DFT results

| formula | symmetry | system | functional | result |
|---|---|---|---|---|
| ZrTi4MoN6 | P3m1 | - | r²SCAN | density of states within about 0.4 eV of the Fermi level 0.451 states/eV per atom |
| TiSn₃Se₈ | P2/m, No. 10 | - | r2SCAN+D3(BJ) | density of states within about 0.4 eV of the Fermi level 0.250 states/eV per atom |
| NaLi2Se8S | Imm2 | - | PBEsol | density of states within about 0.4 eV of the Fermi level 0.258 states/eV per atom; highest zone-centre vibration of the computed cell 360.5 cm⁻¹ |
| BaSrMg4Ag6 | P6/mmm | +1.5% biaxial strain in the (10-10) plane | HSE06 | density of states within about 0.4 eV of the Fermi level 0.401 states/eV per atom |
| Ce₂Co₂Si₃Ge₃ | C2, No. 5 | - | r2SCAN+rVV10 | density of states within about 0.4 eV of the Fermi level 1.384 states/eV per atom; energy of mixing from CeCoGe3 and CeCoSi3 in the I4mm structure 5.446 meV/atom |
| HfZrNbN₃ | P-6m2, No. 187 | - | r2SCAN+SOC | density of states within about 0.4 eV of the Fermi level 0.352 states/eV per atom |
| Ti₃AlN | P4/mbm, No. 127 | lattice parameters set to Ti₃GaN values | HSE06 | density of states within about 0.4 eV of the Fermi level 0.536 states/eV per atom |
| TaWIr₁₀ | C2/m, No. 12 | - | PBEsol | density of states within about 0.4 eV of the Fermi level 0.638 states/eV per atom; shear modulus (Hill average) 226.0 GPa; Young's modulus (Hill average) 562.9 GPa; Poisson's ratio (Hill average) 0.245; longitudinal speed of sound in a polycrystal 5.514 km/s; transverse speed of sound in a polycrystal 3.204 km/s |